An O atom (bonded to 3 In; 3.57 Å from the defect) at an O vacancy with one H 3.5 Å away (charge -1; as H on metal; the missing O was bonded to 3 In and 1 Zn; the metals nearest to the vacant site are In at 1.9 Å, In at 2.2 Å, In at 2.2 Å, In at 2.4 Å and Zn at 2.9 Å) in amorphous In-Ga-Zn oxide (In:Ga:Zn = 4:2:3) was studied in HSE06 on r²SCAN geometries (remark: such values missed their lab check; a learned potential made the glass; it may ionize in a larger cell; metals trap two of the electrons, and in HSE06 such forms are almost never as stable as charge +1), where its ¹⁷O QCC (C_Q) equals 3.55 MHz.
An O atom (bonded to 2 In and 2 Zn; 3.97 Å from the defect) at an O vacancy with one H 3.8 Å away (charge -1; as H on metal; the missing O was bonded to 3 In and 1 Zn; the metals nearest to the vacant site are Zn at 1.8 Å, In at 1.8 Å, In at 2.2 Å, Zn at 2.9 Å and In at 3.2 Å) in a-In-Zn-O (cation ratio In:Zn = 2:1) was studied in HSE06 on r²SCAN geometries (remark: such values missed their lab check; a learned potential made the glass; it may ionize in a larger cell; metals trap two of the electrons, and in HSE06 such forms are almost never as stable as charge +1; the sign means little, as η is near 1), where its ¹⁷O QCC (C_Q) equals 3.27 MHz.
Within HSE06 on r²SCAN geometries, an O atom (bonded to 3 In; 2.90 Å from the defect) at an O vacancy holding one H (charge -1; as H on metal; the missing O was bonded to 3 In and 1 Zn; nearest metals In at 1.7 Å, Zn at 1.7 Å, In at 2.1 Å, In at 2.5 Å and Ga at 3.6 Å) in glassy InGaZnO4 (remark: such values missed their lab check; a learned potential made the glass; it may ionize in a larger cell; metals trap two of the electrons, and in HSE06 such forms are almost never as stable as charge +1) is found to have a ¹⁷O QCC (C_Q) of 5.12 MHz.
Within LAK on r²SCAN geometries, an O atom (bonded to 4 In; 3.43 Å from the defect) at an O vacancy with one H 3.4 Å away (charge -1; as H on metal; the missing O was bonded to 3 In and 1 Zn; the metals nearest to the vacant site are In at 1.7 Å, In at 2.0 Å, In at 2.4 Å, In at 2.5 Å and Zn at 3.7 Å) in amorphous In-Zn oxide (In:Zn = 5:1) (remark: such values missed their lab check; a learned potential made the glass; the structure isn't a minimum in HSE06; it may ionize in a larger cell; metals trap two of the electrons, and in HSE06 such forms are almost never as stable as charge +1) is found to have a ¹⁷O QCC (C_Q) of 0.88 MHz.
An O atom (bonded to 2 In and 2 Zn; 3.58 Å from the defect) at interstitial H (charge -1; as a hydroxyl; nearest metals Zn at 2.5 Å, Zn at 2.6 Å, Ga at 2.7 Å, In at 2.7 Å and In at 2.8 Å) in amorphous phase of In-Ga-Zn-O with 5:1:6 cation stoichiometry was studied in HSE06 on r²SCAN geometries (remark: such values missed their lab check; a learned potential made the glass; it may ionize in a larger cell; metals trap two of the electrons, and in HSE06 such forms are almost never as stable as charge +1; includes a lasting rearrangement of the glass), where its ¹⁷O QCC (C_Q) equals 2.25 MHz.
An O atom (bonded to 1 Ga and 2 Zn; 3.59 Å from the defect) at an O vacancy holding one H (charge -1; as H on metal; the missing O was bonded to 1 Ga and 3 Zn; nearest metals Ga at 1.8 Å, Zn at 2.0 Å, Zn at 2.0 Å, Zn at 2.6 Å and In at 3.3 Å) in amorphous In-Ga-Zn oxide (In:Ga:Zn = 1:3:6) was studied in HSE06 on r²SCAN geometries (remark: such values missed their lab check; a learned potential made the glass; it may ionize in a larger cell; metals trap two of the electrons, and in HSE06 such forms are almost never as stable as charge +1), where its ¹⁷O QCC (C_Q) equals 5.61 MHz.
Within r²SCAN, an O atom (bonded to 2 Ga and 1 Zn; 2.75 Å from the defect) (the lower in coupling of 2 such) at an O vacancy (charge 0; the missing O was bonded to 3 Ga; nearest metals Ga at 1.4 Å, Ga at 1.6 Å, Ga at 2.0 Å, Zn at 3.4 Å and Ga at 3.5 Å) in amorphous Ga-Zn oxide (Ga:Zn = 2:1) (remark: such values missed their lab check; a learned potential made the glass) is found to have a ¹⁷O QCC (C_Q) of 4.87 MHz and a quadrupolar asymmetry of 0.54.
Within r²SCAN, an O atom (bonded to 4 Zn; 2.93 Å from the defect) at an O vacancy (charge 0; the missing O was bonded to 4 Zn; nearest metals Zn at 1.2 Å, Zn at 1.5 Å, Zn at 2.6 Å, Zn at 3.0 Å and Zn at 3.0 Å) in amorphous In-Zn oxide (In:Zn = 1:3) (remark: such values missed their lab check; a learned potential made the glass; it may ionize in a larger cell; includes a lasting rearrangement of the glass) is found to have a ¹⁷O QCC (C_Q) of -2.48 MHz and a quadrupolar asymmetry of 0.77.
Within LAK on r²SCAN geometries, an O atom (bonded to 3 In and 1 Ga; 3.64 Å from the defect) at interstitial H (charge -1; as H on metal; nearest metals Ga at 1.7 Å, In at 2.2 Å, In at 2.8 Å, Ga at 2.9 Å and Ga at 3.1 Å) in amorphous In-Ga oxide (In:Ga = 2:1) (remark: such values missed their lab check; a learned potential made the glass; the structure isn't a minimum in HSE06; usually not the lowest form at this charge) is found to have a ¹⁷O QCC (C_Q) of -3.26 MHz.
An O atom (bonded to 1 Ga and 2 Zn at 1.84 to 1.92 Å) in a-Ga-Zn-O (cation ratio Ga:Zn = 1:1) (defect-free, quenched sample 6) was studied in LAK on r²SCAN geometries (remark: such values missed their lab check; a learned potential made the glass), where its ¹⁷O QCC (C_Q) equals 4.84 MHz.
An O atom (bonded to 4 Zn at 1.94 to 2.08 Å) in a-In-Zn-O (cation ratio In:Zn = 1:2) (defect-free, quenched sample 4) was studied in LAK on r²SCAN geometries (remark: such values missed their lab check; a learned potential made the glass), where its ¹⁷O QCC (C_Q) equals 2.26 MHz.
Within r²SCAN, an O atom (bonded to 4 Zn; 2.77 Å from the defect) at an O vacancy holding two H (charge 0; as two H on metals; the missing O was bonded to 4 Zn; nearest metals Zn at 1.6 Å, Zn at 1.8 Å, Zn at 2.3 Å, Zn at 2.6 Å and Zn at 3.4 Å) in a-Ga-Zn-O (cation ratio Ga:Zn = 1:2) (remark: such values missed their lab check; a learned potential made the glass) is found to have a ¹⁷O QCC (C_Q) of -2.90 MHz and a quadrupolar asymmetry of 0.38.
Within r²SCAN, an O atom (of a hydroxyl; neighbours Ga at 1.89 Å (which has 4 O), In at 2.35 Å (6 O), Zn at 2.38 Å (5 O); H at 0.970 Å; 0.97 Å from the defect) at interstitial H (charge +1; as a hydroxyl; nearest metals Ga at 2.4 Å, In at 2.7 Å, Ga at 3.0 Å, Zn at 3.1 Å and Ga at 3.4 Å) in amorphous phase of In-Ga-Zn-O with 1:4:1 cation stoichiometry (remark: such values missed their lab check; a learned potential made the glass; the sign means little, as η is near 1) is found to have a ¹⁷O QCC (C_Q) of -6.32 MHz and a quadrupolar asymmetry of 0.93.
Within LAK on r²SCAN geometries, an O atom (bonded to 2 In and 1 Ga; to 1 In and 2 Ga without the defect; 2.55 Å from the defect) at interstitial H (charge +1; as a hydroxyl; nearest metals Ga at 2.5 Å, In at 2.5 Å, Ga at 2.7 Å, In at 2.7 Å and Ga at 3.0 Å) in a-In-Ga-O (cation ratio In:Ga = 3:1) (remark: such values missed their lab check; a learned potential made the glass; includes a lasting rearrangement of the glass) is found to have a ¹⁷O QCC (C_Q) of 5.08 MHz.
Within LAK on r²SCAN geometries, an O atom (bonded to 2 In, 1 Ga and 1 Zn; 2.71 Å from the defect) at an O vacancy with one H 2.3 Å away (charge -1; as H on metal; the missing O was bonded to 3 In and 1 Ga; the metals nearest to the vacant site are Ga at 1.8 Å, In at 2.1 Å, In at 2.3 Å, In at 2.7 Å and Zn at 3.0 Å) in amorphous phase of In-Ga-Zn-O with 3:1:2 cation stoichiometry (remark: such values missed their lab check; a learned potential made the glass; the structure isn't a minimum in HSE06; it may ionize in a larger cell; metals trap two of the electrons, and in HSE06 such forms are almost never as stable as charge +1; the sign means little, as η is near 1) is found to have a ¹⁷O QCC (C_Q) of 3.67 MHz.
Within r²SCAN, an O atom (bonded to 1 In and 2 Ga; 2.48 Å from the defect) at an O vacancy holding one H (charge -1; as H on metal; the missing O was bonded to 1 In and 2 Ga; nearest metals Ga at 1.4 Å, Ga at 1.6 Å, In at 2.4 Å, Ga at 2.9 Å and Ga at 3.4 Å) in a-In-Ga-O (cation ratio In:Ga = 1:5) (remark: such values missed their lab check; a learned potential made the glass; metals trap two of the electrons, and in HSE06 such forms are almost never as stable as charge +1) is found to have a ¹⁷O QCC (C_Q) of 4.77 MHz and a quadrupolar asymmetry of 0.61.